Formula  Symmetry  System  Functional  Remark  Result
free-standing wz-AlN(0001) (bulk space group P6_3mc, thickness of 2 cation layers)  -  2×2 cell, with 3 × (F⁻ added on the positive face and H⁺ added on the negative face) per 33 Å² cell  r2SCAN+rVV10  not checked against measurements  surface stress along the cell's 6.20 Å edge (positive if tensile) 1.50 N/m; surface stress perpendicular to the cell's 6.20 Å edge (positive if tensile) -0.26 N/m; magnitude of the shear surface stress along the cell's 6.20 Å edge 0.03 N/m
freestanding polar orthorhombic (Pmn2_1) HfO2 (110) slab with 5 cation layers  -  indexed on a 3.4 × 5.1 × 3.8 Å cell, with 4 H2O taken up on each face per 47 Å² cell  one-shot HSE06 on r2SCAN+rVV10 orbitals and geometries  the same calculation in r2SCAN+rVV10 missed its lab check  surface energy (mean of both faces, relative to the crystal and free H2O at 0 K) -0.27 J/m²; energy change from the bare film (per H2O taken up, negative if favorable) -1.135 eV
4H-silicon carbide  P63mc  S_{C}, 4H polytype, hexagonal (h) C site, neutral, 1e20 defects/cm³  HSE06 (partly with r2SCAN force constants) + T-matrix and Boltzmann transport  the same calculation in r2SCAN missed its lab check; from a small supercell, whose images affect the defect strongly  mean phonon-defect scattering rate from the mass change alone (2 THz) 0.037 ns⁻¹; mean phonon-defect scattering rate from the mass change alone (3 THz) 0.20 ns⁻¹; mean phonon-defect scattering rate from the mass change alone (4 THz) 0.72 ns⁻¹; mean phonon-defect scattering rate from the mass change alone (6 THz) 5.3 ns⁻¹; mean phonon-defect scattering rate from the mass change alone (8 THz) 32 ns⁻¹; mean phonon-defect scattering rate from the mass change alone (12 THz) 18 ns⁻¹
Si(CH3)3(N(C(CH3)(NCH(CH3)2))(CH(CH3)2)) adsorbed on Co(0001)  -  -  optB88-vdW//rev-vdW-DF2  the same calculation in rev-vdW-DF2 missed its lab check on binding energies  harmonic free energy of adsorption at 10 Pa (200 °C) 0.19 eV; harmonic free energy of adsorption at 10 Pa (300 °C) 0.48 eV; harmonic free energy of adsorption at 10 Pa (400 °C) 0.77 eV
an O vacancy in amorphous InGaZnO4 (cooled at 270 K/ps)  -  168-atom sample no. 2, Fermi level at the conduction band minimum, against ½O2  HSE06  a learned potential made the glass; not checked against measurements; corrected for the glass's own relaxation  formation energy at the most stable site (charge +2) 1.94 eV
gaseous C2F4  -  name: tetrafluoroethylene  CCSD(T)//ωB97X-D3(BJ)  -  vertical ionization energy 10.64 eV; adiabatic ionization energy 10.04 eV
amorphous In-Ga oxide (In:Ga = 3:1)  -  O atom (neighbours In at 2.04 Å (which has 6 O), In at 2.06 Å (5 O), In at 2.07 Å (3 O); 3.63 Å from the defect) at an O vacancy (charge 0; the missing O was bonded to 4 In; nearest metals In at 1.8 Å, In at 2.2 Å, In at 2.3 Å, In at 2.4 Å and Ga at 3.6 Å)  r2SCAN ΔSCF  not checked against measurements; a learned potential made the glass  core-level O 1s binding-energy shift (relative to its element's mean in the defect-free film) -0.54 eV
orthorhombic (Pca2_1) Hf0.5Zr0.5O2(001) ferroelectric capacitor with W(110) electrodes at zero bias  -  8 cation planes thick, ordered alloy, bcc W strained to fit the film, abrupt single-domain model, polarization counted from cubic fluorite, with Y in place of all the outermost cations and 1/2 O removed for each outermost cation at its top interface, polarized away from the top interface  RPBE on r2SCAN+rVV10 geometries  the same calculation in HSE06 missed its lab check  electron barrier (interface that the polarization points away from) 2.37 eV; electron barrier (interface that the polarization points toward) 1.73 eV; hole barrier (interface that the polarization points away from) 1.79 eV; hole barrier (interface that the polarization points toward) 2.43 eV
SiO* → O* + Si* on Mo(321)  -  -  optB88-vdW//rev-vdW-DF2  the same calculation in rev-vdW-DF2 missed its lab check; the barrier may be too low, as DFT didn't follow the whole path  activation barrier from the adsorbed reactant 0.42 eV; energy of the transition state relative to the gas-phase reactant -3.90 eV
model 4 of the polar SiO2/4H-SiC interfaces  -  C atom (bonded to 3 Si at 1.78 to 1.79 Å; 2.1 Å from the defect's centre; 6.0 Å into the 4H-SiC from the interface at the C face (000-1) of 4H-SiC) at a Si vacancy (charge -3; spin moment 1 μB; 3.9 Å into the 4H-SiC from the interface at the C face (000-1) of 4H-SiC) in a stack  PBEsol ΔSCF on HSE06 geometries  atoms' shifts narrowly missed their lab check; one small model of the interface  initial-state part of the C 1s shift (relative to the same atom without the defect) -2.56 eV; final-state (screening) part of the C 1s shift (relative to the same atom without the defect) -0.24 eV
elementary step Al(CH3CH(CH2)CH3)Cl2* → CH3CH(CH2)CH3* + AlCl2* on RuAl(100) with Al termination  -  -  RPBE//rev-vdW-DF2  this method puts whole depositions too far uphill  reaction energy (each species adsorbed separately) 0.54 eV
methylated amorphous SiO2 with 2.8 Si-CH3/nm² and 1.4 OH/nm² (model of SiOCH)  -  reaction C6H15Si* + H2 → C6H16Si + H* at a full inhibitor layer of butyl(dimethylamino)dimethylsilane (bound by SiMe2(nBu)(NMe2) + H* → SiC6H15* + C2H7N; 0.7 per nm²), 1.45 nm² cell, gas at 10 Pa  transition-state theory on r2SCAN+rVV10  this method missed its lab check on layers' densities and losses; one patch of a glass that a learned potential made; the slab may have a lower form  log10 of the rate constant of desorption of the gaseous product in s⁻¹ (250 °C) 13.0; log10 of the reaction probability per collision (250 °C) -27.7
otherwise H-covered Si(001)-2×1  -  reaction NH3(g) → NH2* + H* (dissociative adsorption) at the two atoms of one dimer (bare Si and bare Si), 2.36 nm² cell  HSE06-D3(BJ)//r2SCAN+rVV10  not checked against measurements  adsorption energy before reaction (negative if bound) -1.43 eV; reaction energy (from the separated reactants to the product) -2.36 eV
aqueous cleavage of the Ge-O bond of Ge(OH)3-OSiH3 (a cluster model of SiGe's oxide) by H2O2 (keeping its O-O bond)  -  3 further explicit waters, etchant at 1 mol/L, associative path  ωB97M-V/SMD//B3LYP-D4  this method missed its lab check  gas-phase electronic part of the Gibbs energy barrier at 25 °C -20.5 kJ/mol; continuum solvation part of the Gibbs energy barrier at 25 °C 28.3 kJ/mol; zero-point part of the Gibbs energy barrier at 25 °C 1.9 kJ/mol; thermal enthalpy part of the Gibbs energy barrier at 25 °C -4.2 kJ/mol; entropic (-TΔS) part of the Gibbs energy barrier at 25 °C 65.4 kJ/mol
bare W(110) slab  -  reaction HfCp(NMe2)3 → Hf(NMe2)3* + C5H5* (HfCp(NMe2)3 = (cyclopentadienyl)tris(dimethylamido)hafnium), 1.13 nm² cell  r2SCAN+rVV10  not checked against measurements  reaction energy (from the separated reactants to the adsorbed products) -3.77 eV
Si2ON2  Cmc21  Cl on N's site, with the pure elements as reservoirs  r2SCAN with HSE06 band edges  not converged with the cell's size; not checked against measurements  formation energy with Fermi level in mid gap 5.49 eV; most stable charge with Fermi level in mid gap 0.00 e